DFT results

r2SCAN+rVV10 run on Mn3Pt2Te6I2 (#164) (remark: the magnetic order is undecided) finished: magnetic moment per atom = 0.38 Bohr magnetons per atom